Interstitial Sc in diamond cubic Si in Fd-3m (charge 0, spin 3/2, about Td symmetry, nucleus: Si with 4 Si at 2.32 to 2.45 Å and 1 Sc at 2.51 Å, 2.51 Å from the atom with the most spin, mean of 4 alike) was studied in HSE06 (remark: the ground state is unsure; sensitive to the k-mesh), where its net spin within the atom's Voronoi cell equals 0.061 electrons, its s-projected spin magnetization within the atom's PAW sphere equals 0.006 electrons, its p-orbital spin population in the atom's PAW sphere equals -0.005 electrons and its atomic d spin population ρd (PAW sphere) equals 0.012 electrons.